Computed values

crystal; space group; theory; remark; energy of formation [eV per atom]; experimental value
K2AlInTe4; I-42m; SevenNet-0 (machine-learned potential); -; -0.8; -
BaCuSn2Ge; I4mm; DFT-LDA; doubtful: it includes the strain energy of another functional's geometry; -0.4; -
HgCd5S2Te4; P3m1, trigonal; r²SCAN; -; -0.5; -
Pb4SSe3; R3m; DFT-LDA; -; -0.3; -
ZnN6 (zinc nitride); C2, monoclinic; DFT-LDA; doubtful: it includes the strain energy of another functional's geometry; 0.1; ZnN6 (phase not stated): formation enthalpy 52 kcal/mol (298.15 K)
Ti2ZrZn intermetallic; P4mm, tetragonal; vdW-DF3-opt2; -; -0.1; -
ScCu4ZnAl2 intermetallic; P4/mmm, tetragonal; SG4; -; -0.2; -
TiNi2 intermetallic; Fd-3m, cubic; RPA@r2SCAN; -; -0.3; -